First-principles data

a (100)-oriented C14H12N4PbS2 surface (Pc) (terminated by S (out of HS), with half a layer of C, N and Pb beneath, from the bulk band edges) was studied in r2SCAN+rVV10, where its IP equals 6.70 eV.
Within DFT (r2SCAN), a (101)-oriented Hf3 Si1 surface (I4/mmm) (Hf-terminated, with Hf and Hf beneath) is found to have a work function Φ of 3.36 eV.
F_{O}–H_{i} in alpha-BeO was studied in DFT (r2SCAN), where its complex binding energy (positive = bound) for (F_{O}-H_{i})^•• formed from F_{O}^• + H_{i}^• equals -0.72 eV, its complex binding energy (positive = bound) for (F_{O}-H_{i})^× formed from F_{O}^• + H_{i}′ equals 1.61 eV and its complex binding energy (positive = bound) for (F_{O}-H_{i})′′ formed from F_{O}′ + H_{i}′ equals 0.18 eV.
a (100)-oriented As2 Hf1 surface (Pnma) (As-terminated, with As and Hf beneath) was studied in DFT (r2SCAN), where its γ_surf equals 1.30 J/m^2.
Within DFT (r2SCAN), a (210)-oriented Cd1 Cs1 Li1 O7 P2 surface (Pmc21) (terminated by half a layer of O, with half a layer of Cs2Li4O4, half a layer of O and O beneath) is found to have a γ_surf of 0.66 J/m^2.
Hf6C5 (C2/m) was studied in DFT (r2SCAN), where its shortest Hf–C bond length equals 2.22 angstrom.
Within r2SCAN with HSE06 band edges, the point defect S_{i} in rock salt CdS (Fm-3m) (in the growth that favours it most) (remark: further charges may be stable) is found to have a defect formation energy of the 0 charge state for EF at the valence band edge of 1.36 eV.
Nb vacancy in Nb2SiTe4 (P21/c) (site 4e at 0.35 0.71 0.25) was studied in hybrid DFT (HSE06), where its acceptor ionization energy (0/−) equals 0.04 eV and its charge-state transition level (0/−) under the CBM equals 0.33 eV.
Within r2SCAN with HSE06 band edges, the point defect V_{Lu} in Lu2 O11 Ti4 (C2/c) (in the growth that favours it most) (remark: further charges may be stable) is found to have a defect formation energy of the +3 charge state for EF at the valence band edge of 2.24 eV, a defect formation energy of the +2 charge state for EF at the valence band edge of 2.81 eV, a defect formation energy of the +1 charge state for EF at the valence band edge of 4.37 eV, a defect formation energy of the 0 charge state for EF at the valence band edge of 6.01 eV, a defect formation energy of the -1 charge state for EF at the valence band edge of 8.07 eV and a defect formation energy of the -3 charge state for EF at the valence band edge of 10.71 eV.
Interstitial calcium (Ca_{i}) diffusion in ordered zinc blende SiGe (doubly positive) was studied in DFT (r2SCAN), where its barrier to long-range migration in three dimensions equals 1.54 eV.
Within r2SCAN with HSE06 band edges, P on Si's site in BaBe2Si2O7 (Pmn21) (in the growth that favours it most) (remark: further charges may be stable) is found to have a defect formation energy E^f for a mid-gap Fermi level of 0.17 eV.
a (100)-oriented Ba5 Sb4 surface (Cmce) (Sb-terminated, with 2 Ba beneath) was studied in r2SCAN+rVV10, where its surface relaxation Δz of the outer Sb atoms (relative to the slab center, outward positive) equals -0.12 angstrom.
Within hybrid DFT (HSE06), the (10-10) surface of SrSbAsO6 (P312) (ending in 2 O over Sb, from the bulk band edges) is found to have an E_vac − E_CBM of 4.07 eV.
Within r2SCAN+rVV10, Ge1 Mn1 Se4 (P2/m) is found to have a computed single-layer band gap of 0.00 eV.
The point defect Cl_{O} in La2 O4 (C2/m) (site 4i at 0.43 0 0.57) was studied in r2SCAN with HSE06 band edges, where its charge-state transition level (+/0) referenced to the VBM equals 1.73 eV, its donor ionization energy (+/0) equals 3.55 eV, its acceptor ionization energy (0/−) equals 1.75 eV and its charge-state transition level (0/−) under the CBM equals 3.52 eV.
a (001)-oriented β-BaV2(P2O7)2 surface (O-terminated, with PO beneath) was studied in r2SCAN+U, where its lowest empty surface level below the bottom of the conduction band equals 0.20 eV and its tensile surface stress τ averaged over in-plane directions equals 1.0 N/m.
Within DFT (r2SCAN), Bi1 O11 Sr2 V3 (P-1) is found to have a convex hull distance ΔE_hull of 0.0 meV per atom, a cohesive energy (E_coh) of 5.72 eV per atom, a volumetric mass density of 4.82 g/cm3 and a formation energy E_f calculated with spin–orbit coupling (SOC) of -2.679 eV per atom.
The (110) surface of SrCaSn2O6 (Pmn21) (ending in Sr (out of SrO) over O, O (out of SrO) and O, from the bulk band edges) was studied in hybrid DFT (HSE06), where its IP equals 7.28 eV.
Within r2SCAN+rVV10 with HSE06 band edges, the point defect Te_{Bi} in Au3 Bi4 Y3 (I-43d) is found to have a charge-state transition level (+/0) referenced to the VBM of 0.74 eV and a donor ionization energy (+/0) of 0.00 eV.
P vacancy in In2O(PO4) (P-1) was studied in r2SCAN with HSE06 band edges, where its charge-state transition level (2+/+) referenced to the VBM equals 0.26 eV, its charge-state transition level (2+/+) under the CBM equals 3.09 eV, its charge-state transition level (+/0) referenced to the VBM equals 1.13 eV and its donor ionization energy (+/0) equals 2.22 eV.
Within DFT (r2SCAN), a (001)-oriented Ba1 Mg2 Pt2 surface (I4/mmm) (terminated by half a layer of Ba, with Pt beneath) is found to have a work function Φ of 2.01 eV.
a (101)-oriented Au2 Ti1 surface (I4/mmm) (terminated by half a layer of Ti, with Au beneath) was studied in DFT (r2SCAN), where its tensile surface stress τ averaged over in-plane directions equals 0.2 N/m.
a (101)-oriented Al1 La9 Sn2 surface (P4/mmm) (terminated by half a layer of La, with LaAl beneath and, on the other side, terminated by half a layer of La, with LaSn, 2 La and LaSn beneath) was studied in DFT (r2SCAN), where its mean specific surface energy equals 0.90 J/m^2 and its average of the principal surface stresses (mean of both faces, tension positive) equals 1.1 N/m.
Interstitial platinum (Pt_{i}) diffusion in 4H-SiC (net charge 0) was studied in DFT (r2SCAN) (remark: this method missed its lab check), where its migration energy within the (0 0 1) plane equals 0.87 eV.
Within PBE0, F_{O}–V_{Si} in α-quartz SiO2 (P3221) is found to have a complex binding energy (positive = bound) for (F_{O}-V_{Si})^• formed from F_{O}^• + V_{Si}^× of 3.02 eV and a complex binding energy (positive = bound) for (F_{O}-V_{Si})^× formed from F_{O}^• + V_{Si}′ of 4.71 eV.
The (010) surface of Mn3Ta2S8 (Pbam) (ending in S over Mn and S) was studied in DFT (r2SCAN), where its work function Φ equals 5.31 eV.
Within r2SCAN+rVV10, the point defect V_{O}^× in Mo2 O8 Zr1 (C2/m) (site 4i at 0.39 0 0.63, O-rich) is found to have an energy of formation of 4.47 eV.
Within r2SCAN with HSE06 band edges, the point defect Co_{Ti} in O4 Si1 Ti1 (F-43m) is found to have an acceptor ionization energy (0/−) of 3.01 eV, a charge-state transition level (0/−) under the CBM of 2.85 eV, a charge-state transition level (−/2−) referenced to the VBM of 5.13 eV and a charge-state transition level (−/2−) under the CBM of 0.72 eV.
Within r2SCAN with HSE06 band edges, the point defect Mg_{Ti} in rutile (TiO2) (in the growth that favours it most) (remark: further charges may be stable) is found to have a defect formation energy of the 0 charge state for EF at the valence band edge of 3.67 eV and a defect formation energy of the -2 charge state for EF at the valence band edge of 4.03 eV.
a (100)-oriented B6 Ba7 Fe1 O18 surface (P-1) (Ba-terminated, with 2 O beneath, from the bulk band edges) was studied in DFT (r2SCAN), where its E_vac − E_CBM equals 3.31 eV.
Within r2SCAN with HSE06 band edges, the point defect Ta_{La} in hexagonal La2O3 (in the growth that favours it most) (remark: further charges may be stable) is found to have a defect formation energy of the +2 charge state for EF at the valence band edge of -5.69 eV, a defect formation energy of the 0 charge state for EF at the valence band edge of 2.86 eV, a defect formation energy of the -1 charge state for EF at the valence band edge of 7.53 eV, a defect formation energy of the -2 charge state for EF at the valence band edge of 12.07 eV, a defect formation energy of the -3 charge state for EF at the valence band edge of 16.81 eV and a defect formation energy of the -4 charge state for EF at the valence band edge of 21.62 eV.
A self-trapped hole in Al1 Nb1 O6 Sr2 (Fm-3m) was studied in DFT (r2SCAN), where its E_trap equals 0.22 eV, its height of the level above the top of the valence band equals 1.02 eV and its strain energy of the distorted lattice equals 0.80 eV.